DFT results

Formula & Symmetry & System & Functional & Remark & Result & observed \\
\hline
zinc-blende AlAs & F-43m & +2.4% uniaxial strain along [001], other dimensions held & SCAN & - & hole mass (harmonic mean over directions) 0.261 m_e; energy relative to the unstrained cell 4.829 meV/atom; uniaxial stress, positive in tension 2.761 GPa & - \\
LiNbO3-type ZnGeO3 & - & +2% biaxial strain in the (10-10) plane, other dimensions held & GLLB-SC & - & hole mass (harmonic mean over directions) 3.135 m_e & - \\
GeSi7C8 & P3m1 & +1% uniaxial strain along [0001] & rVV10 & - & hole mass (harmonic mean over directions) 0.603 m_e; energy relative to the unstrained cell 1.670 meV/atom; uniaxial stress, positive in tension 4.914 GPa & - \\
TiO2(B) & C2/m & +3% biaxial strain in the (001) plane & PBEsol & doubtful & hole mass (harmonic mean over directions) 4.342 m_e & unstrained TiO2 (anatase, I41/amd): hole mass 0.8 m_e \\
WMoS2Se2 & P3m1 & -1% biaxial strain in the (0001) plane & optB88-vdW & - & hole mass (harmonic mean over directions) 0.825 m_e & - \\
Al7As4Sb3 & R3m & - & LDA & - & hole mass (harmonic mean over directions) 0.273 m_e & - \\
Sc2ZnSiO6 & P2_1/c & +0.75% shear strain between [100] and [010] & LDA & doubtful & hole mass (harmonic mean over directions) 2.347 m_e & - \\
Ga4TeSe3 & P3m1 & +0.8% biaxial strain in the (0001) plane & PBE+D3(BJ) & doubtful: the gap is so narrow that the bands may be inverted & hole mass (harmonic mean over directions) 0.112 m_e & - \\
YTaO4 & P-4m2 & - & PBE & - & hole mass (harmonic mean over directions) 1.389 m_e & - \\
Sn3SiO8 & Cmmm & +3% biaxial strain in the (100) plane, other dimensions held & GLLB-SC & - & hole mass (harmonic mean over directions) 1.776 m_e & - \\
MgAl2HfO6 (magnesium aluminum hafnium oxide) & P4/mmm & - & PBE & doubtful & hole mass (harmonic mean over directions) 0.956 m_e & - \\
Cd2ZnI6 & P-3m1 & - & GLLB-SC & doubtful & hole mass (harmonic mean over directions) 1.274 m_e & - \\
SrPbSn2O6 (strontium lead tin oxide) & P4/mmm & - & mBJ & doubtful & hole mass (harmonic mean over directions) 1.496 m_e & - \\
Mg2TiGeO6 & R3 & at 15 GPa & r2SCAN & - & hole mass (harmonic mean over directions) 1.555 m_e & - \\
InGa4AlP6 (indium gallium aluminum phosphide) & P3m1 & - & r2SCAN & - & hole mass (harmonic mean over directions) 0.356 m_e & - \\
KAuSeO6 & P312 & - & LDA & - & hole mass (harmonic mean over directions) 3.647 m_e & - \\
InAgSi2O6 & I-42m & - & revTPSS & doubtful: the gap is so narrow that the bands may be inverted & hole mass (harmonic mean over directions) 1.286 m_e & - \\
CaSrTi2O6 (calcium strontium titanium oxide) & Pmm2 & - & r2SCAN & doubtful & hole mass (harmonic mean over directions) 1.339 m_e & - \\
chalcopyrite ZnGeP2 & I-42d & - & r2SCAN & - & hole mass (harmonic mean over directions) 0.209 m_e; shear modulus (Hill average) 55.36 GPa; Young's modulus (Hill average) 136.3 GPa; elastic constant C11 135.6 GPa; elastic constant C12 57.43 GPa & hole mass 0.5 m_e (260 to 430 K, transport) \\
W3MoTe8 (tungsten molybdenum telluride) & P-6m2 & -3% biaxial strain in the (0001) plane & rev-vdW-DF2 & - & hole mass (harmonic mean over directions) 0.551 m_e; energy relative to the unstrained cell 23.64 meV/atom; mean in-plane stress, positive in tension -5.166 GPa & - \\
cubic HfO2 & Fm-3m & - & PBE & - & hole mass (harmonic mean over directions) 0.735 m_e & - \\
GeSi3O8 & C2/m & +3% biaxial strain in the (100) plane & PBE & - & hole mass (harmonic mean over directions) 1.387 m_e; mean in-plane stress, positive in tension 14.85 GPa & - \\
Li5AgO2S & P4/mmm & +1.5% uniaxial strain along [100], other dimensions held & PBEsol & - & hole mass (harmonic mean over directions) 1.116 m_e; energy relative to the unstrained cell 0.650 meV/atom; uniaxial stress, positive in tension 1.470 GPa & - \\
MgSnGe2O4 & I4mm & - & r2SCAN & - & hole mass (harmonic mean over directions) 0.874 m_e & - \\